DFT results

* NaNi2IO6 in R-3, #148, temperature: 300, mass of: Na, mass: 4.0: Boltzmann equation in r2SCAN+U, with Na's mass set to 4 (remark: without scattering by spins) r2SCAN+U phonon thermal conductivity in the b direction at room temperature from the Boltzmann transport equation with one element's atomic mass changed 18.79 W/mK, c-axis lattice thermal conductivity at room temperature from the Boltzmann transport equation in r2SCAN+U with the atomic mass of one element modified 0.99 W/mK
* CuCd2(PO4)2 in P-1, #2, temperature: 300, grain: 50, mass of: Cd, mass: 65.4: Boltzmann equation in r2SCAN+U, with Cd's mass set to 65.4 (remark: without scattering by spins) r2SCAN+U phonon thermal conductivity in the b direction at room temperature from the Boltzmann transport equation with one element's atomic mass changed 4.71 W/mK, c-axis lattice thermal conductivity at room temperature from the Boltzmann transport equation in r2SCAN+U with the atomic mass of one element modified 4.26 W/mK, mean LTC at room temperature and 50 nm grain size from BTE calculations in r2SCAN with a Hubbard U correction after changing one element's atomic mass 2.75 W/mK